r²SCAN run on MgScAlO4 in P2/m, No. 10 finished: density = 3.54 g cm⁻³, energy relative to competing phases = 36 meV atom⁻¹, energy of cohesion = 6.35 eV/atom
r²SCAN run on ThAgSn2 in P4/mmm, No. 123, (110) surface finished: work function φ = 4.04 eV
G0W0 from r2SCAN (with r2SCAN's spin-orbit coupling added) run on SrY2O4 (strontium yttrate) in Pnma, No. 62 finished: computed minimum direct band gap (G0W0+SOC) = 6.05 eV, computed G₀W₀+SOC gap difference E_g(direct) − E_g(fundamental) = 0.00 eV
r2SCANh run on Ba2HfO4 in I4/mmm, No. 139 finished: total (electronic + ionic) dielectric constant = 27.7
r2SCAN+U run on BaMo2O3(PO4)(P2O7) in Cc, No. 9 finished: B_0 = 58 GPa
an optimally tuned hybrid (PBE-based) run on CuZn2AlTe4 in I-42m, No. 121 finished: optimally tuned short-range exact-exchange fraction = 34.1 %, spatial spread of the Wannier orbital on which the hybrid functional is tuned = 3.41 Å²
r2SCAN+rVV10 run on Co3Te8 in R-3, No. 148, (10-10) surface finished: work function φ = 4.80 eV
r²SCAN run on chalcopyrite LiInSe2 in I-42d finished: maximum directional lattice thermal conductivity at 300 K from the Boltzmann transport equation with r2SCAN = 8.55 W m-1 K-1
r2SCAN+rVV10 run on La2CoGaO6 in R-3, No. 148 finished: rigidity modulus = 70 GPa, Young's modulus = 188 GPa
Boltzmann equation in PET-MAD, on a structure that the potential relaxed and DFT didn't run on LaIn3N4 in Cm, No. 8, temperature: 300 finished: off-diagonal fraction κ_OD/κ_L at 300 K (phonon Boltzmann transport, MLFF) = 0.00 %, four-phonon scattering fraction for heat-carrying phonons at 300 K (BTE, MLIP) = 5.0 %, Λ at κ_cum/κ_L = 0.5 (MLP-based phonon BTE, 300 K) = 45.5 nm, a-axis lattice thermal conductivity at 300 K (BTE, machine-learned potential) = 18.10 W m-1 K-1, phononic thermal conductivity κ_ph parallel to the crystallographic b axis at 300 K from the BTE with a machine learning potential (MLP) = 23.52 W m-1 K-1, phonon thermal conductivity along the c axis at 300 K from the BTE with an ML potential = 15.33 W m-1 K-1
GGA-PBEsol run on Hf2InN in P63/mmc, No. 194, temperature: 300 finished: τ_4ph⁻¹/τ_tot⁻¹ of heat-carrying modes (300 K, BTE, PBEsol) = 14.2 %, phonon mean free path at 50% cumulative lattice thermal conductivity at 300 K (BTE, PBEsol) = 41.6 nm
r2SCAN+rVV10 run on YCu2Sb2 in P4/nmm, No. 129, (102) surface (remark: perhaps lowered by a distortion) finished: E_surf = 0.55 J/m^2
strained cells' levels (r2SCAN, without spin-orbit coupling) run on AgCd2AlSe4 in I-42m, No. 121 finished: electron DP constant = 4.6 eV
G0W0 with spin-orbit coupling run on ordered In0.25Al0.75Te in P63mc, No. 186 finished: computed band gap E_g = 1.99 eV
strained cells' levels (r2SCAN, without spin-orbit coupling) run on Ag2CdSiTe4 in I-42m, No. 121, temperature: 300, bands: hse06, carriers: holes, doping: 19 finished: hole deformation potential = 2.5 eV
r²SCAN run on Sc2Ni2Sn in P4/mbm, No. 127 finished: density = 6.44 g cm⁻³, energy relative to competing phases = 13 meV atom⁻¹, energy of cohesion = 4.70 eV/atom, DOS(E_F) = 0.70 per eV per atom